DFT results

- Sc4InN5 in C2/m, +0.8% uniaxial strain along [001]: DFT (LDA) calculated band gap 0.6 eV
- tetragonal BaCdAsF in P4/nmm, No. 129: DFT-PBE calculated band gap 1.1 eV
- ZrSSe, sheet: WC calculated band gap 0.6 eV
- tetragonal KLaZrO4 in P4/nmm, No. 129: DFT-PBEsol calculated band gap 3.4 eV
- orthorhombic TaNiSi2 in Pmn2_1, No. 31: AM05 calculated band gap 0.0 eV
- Ti2SiGe in Pmmm, +4.5% shear strain between [010] and [001]: DFT-r2SCAN calculated band gap 0.0 eV
- gamma-stannous fluoride: PBE0@PBE calculated band gap 4.8 eV
- hexagonal ordered ScGa0.5Al0.5O3 in P-6m2, No. 187: B3LYP calculated band gap 5.4 eV
- tetragonal ordered Hf0.5Ti0.5O2 in I-4m2, No. 119, +2% axial strain along [001] at fixed cross-section: GW (G0W0@PBE) calculated band gap 4.0 eV; vs experiment: Hf0.5Ti0.5O2 (orthorhombic, Pbcn): optical gap 3.42 eV (film, as deposited, indirect allowed transition, XPS Hf:Ti 0.48:0.52, optical absorption)
- monoclinic VW2MoSi8 in P2/m, No. 10, biaxially strained by -2% in the (010) plane: WC calculated band gap 0.0 eV
- rhombohedral Ge2Bi2Te5 in R3m, No. 160, biaxially strained by +0.75% in the (0001) plane: PBE0 (remark: doubtful: the step to a band edge, which was taken from another method's bands, may not hold here) calculated band gap 0.8 eV
- monoclinic ordered W0.5Mo0.5S0.5Se1.5 in Cm, No. 8, sheared by +1.8% between the [010] and [100] axes: GW (G0W0@PBEsol) (remark: doubtful: the k-points may have missed a band edge, or a crossing of bands) calculated band gap 1.2 eV